First-principles data

amorphous Ni60Nb40 / r2SCAN (remark: a learned potential made the glass) / dens. 8.89 g/cm3
amorphous Ge$_{0.26}$Sb$_{0.3}$Se$_{0.44}$ / r²SCAN+rVV10 (remark: a learned potential made the glass) / mass density ρ$_m$ 5.168 g/cm3 / modulus of elasticity 27.202 GPa / average number of nearest neighbors per atom 2.900 / mean nearest-neighbour bond distance 2.592 angstrom / per-atom formation energy -0.083 eV/atom
amorphous Al39Si31Hf21Zr9 oxynitride with 44% N / r²SCAN+rVV10 (remark: a learned potential made the glass) / dens. 4.91 g/cm3
amorphous Fe$_{0.79}$B$_{0.15}$C$_{0.06}$ / r2SCAN (remark: a learned potential made the glass) / mass density ρ$_m$ 7.357 g/cm3 / average number of nearest neighbors per atom 12.04 / mean nearest-neighbour bond distance 2.464 angstrom / per-atom formation energy 0.075 eV/atom